rev-vdW-DF2 run on (11-20)-oriented InAl3AsSb3 surface [R3m], 17.3 Å thick film finished: IP = 4.77 eV
r²SCAN run on (11-20)-oriented SnPb2S2Se surface [P3m1], 8.5 Å thick film finished: IP = 4.58 eV
HSE06+D4 run on InLuAsCl, neutral Cl vacancy defect in a sheet, 36-atom supercell (remark: doubtful) finished: IP = 3.84 eV
PBE run on (001)-oriented B1 RbF surface, 11.5 Å thick film finished: IP = 5.68 eV
PBE+D4 run on (11-20)-oriented rhombohedral AlBiO3 surface, 10.7 Å thick film finished: IP = 5.96 eV
LDA run on Sn2BiSb3Te8 [Pm], sheet, 1 layer finished: IP = 5.10 eV
PBE run on (110)-oriented PbYPSe surface [P4/mmm], 8.9 Å thick film finished: IP = 3.44 eV
PBEsol run on CuTaS3 [Pnma], (001) surface, 11.7 Å film finished: IP = 5.53 eV